Q: What does optPBE-vdW give for Sn4AuAg3Sb4 [Pc] (remark: doubtful: it includes the strain energy of another functional's geometry)?
A: The enthalpy of mixing ΔH_mix from the Pbca end members AuSnSb and AgSnSb is 18.13 meV atom⁻¹.